Calculated properties

formula	space group	system	method	remark	result
AlCu<sub>3</sub>Y<sub>3</sub>	C2/m, No. 12	-	DFT-r2SCAN	-	cell volume per atom 20.9 Å^3/atom
GaPt<sub>2</sub>Sb	P-6m2, No. 187	121Sb Mössbauer parameters	DFT-r2SCAN	-	Sb IS vs. InSb 0.50 mm/s; Sb quadrupole coupling constant -1.23 mm/s; Sb-site V<sub>zz</sub> 2.80 ×10²¹ V/m²; antimony electric field gradient (EFG) asymmetry parameter 0.00
α-nickel molybdate	-	-	r2SCAN+U	-	Weiss temperature θ<sub>W</sub> 15 K
RuFe<sub>3</sub>Ta<sub>2</sub>	P6<sub>3</sub>/mmc, No. 194	-	DFT-r2SCAN	metallic, and in good metals electrons carry most of the heat	B/G 2.49; longitudinal wave speed c<sub>L</sub> 4.93 km s⁻¹; transverse sound velocity 2.52 km s⁻¹; mean sound speed 2.82 km s⁻¹; characteristic Debye temperature Θ 349 K; minimum lattice thermal conductivity 0.96 W/(m·K)
In<sub>2</sub>Pt<sub>3</sub>PdTe<sub>6</sub>	P-3m1, No. 164	-	r2SCAN+rVV10	-	ε<sub>2</sub>^inter(0.5 eV) 56; ε<sub>2</sub>^inter(0.75 eV) 46; ε<sub>2</sub>^inter(1 eV) 29; ε<sub>2</sub>^inter(1.25 eV) 25; ε<sub>2</sub>^inter(1.5 eV) 27; ε<sub>2</sub>^inter(2 eV) 24
GaAs<sub>3</sub>O<sub>9</sub>	Cc, No. 9	-	DFT-HSE06	-	calculated band-gap energy 4.62 eV
ScLiI<sub>4</sub>	C2/m, No. 12	-	r2SCAN shifted to the HSE06 gap with spin–orbit coupling	-	calculated optical absorption onset relative to E<sub>g</sub> 0.11 eV; photon energy at which the direct absorption coefficient reaches 10 μm⁻¹ 3.21 eV; α<sub>dir</sub>(589 nm) 0.00 per μm; η<sub>max</sub> of an ideal 0.5 μm thick solar cell (direct transitions only) 12.3 %
Mg<sub>3</sub>Ba<sub>2</sub>Si<sub>4</sub>	C2/m, No. 12	-	DFT-r2SCAN	-	electronic density of states at the Fermi level N(E<sub>F</sub>) 0.17 per eV per atom
PdLaF<sub>6</sub>	P-1, No. 2	-	DFT-r2SCAN	-	electron effective mass at 4° from [110] 3.4 m_0; electron effective mass at 12° from [10−1] 8.4 m_0; electron effective mass at 5° from [1−11] 41 m_0
PaBi<sub>2</sub>K<sub>3</sub>O<sub>9</sub>	P-3m1, No. 164	-	r2SCAN shifted to the HSE06 gap	-	ordinary refractive index at 589 nm 2.42; index of refraction along c at a wavelength of 589 nm 2.43
Ba3Pr2UAs6	C2/m	-	r2SCAN+rVV10 shifted to the HSE06 gap	-	n(589 nm) at 12° from the a axis 3.42; refractive index along the b axis at 589 nm 3.77; n (λ = 589 nm, E at 31° to c) 3.41
TiNi3-type Pd<sub>3</sub>Th	P6<sub>3</sub>/mmc, No. 194	-	DFT-r2SCAN	-	CIELAB lightness L* 75; a* (CIELAB colour) 0.00; CIE b* -1; C* value in CIELAB color space 2